At the r2SCAN level, an O atom (bonded to 2 Ga and 1 Zn; 3.41 Å from the defect) at an O vacancy holding one H (charge -1; as H on metal; the missing O was bonded to 2 In, 1 Ga and 1 Zn; nearest metals Zn at 1.8 Å, In at 1.8 Å, Ga at 1.9 Å, In at 2.7 Å and Ga at 3.3 Å) in amorphous InGaZnO4 (cooled at 270 K/ps) (remark: such values missed their lab check; a learned potential made the glass; it may ionize in a larger cell; metals trap two of the electrons, and in HSE06 such forms are almost never as stable as charge +1; includes a lasting rearrangement of the glass) shows a ¹⁷O C_Q of 4.89 MHz and an asymmetry η_Q of the quadrupole coupling tensor of 0.44.

At the HSE06 level, Ru_Zr in monoclinic ZrO2 in P2_1/c (total magnetic moment 2 μB for q = 0 and 1 μB for q = -1) (remark: such energies were too low in their lab check) shows an E_em for electron capture at q = 0 (vertical, if radiative) of 1.66 eV and a vertical optical ionization energy, electron to the conduction band, initial charge state -1 of 3.36 eV.